{"compound": "α-cristobalite SiO2(101) with 4.9 Si-H per nm²", "system": "recoil ejection of O from the surface, momentum imparted along the outward normal to O lying 1.34 Å below the uppermost atom and held to the surface by 2 O-Si bonds, 1.63 nm² surface cell at 0 K", "method": "r2SCAN", "mean length of its O-Si bonds to the surface (before the kick) [Å]": 1.62, "net atomic charge from Bader analysis of the O atom about to be kicked [e]": -1.61, "avg. Bader charge (bonded Si neighbors, pre-kick) [e]": 3.16}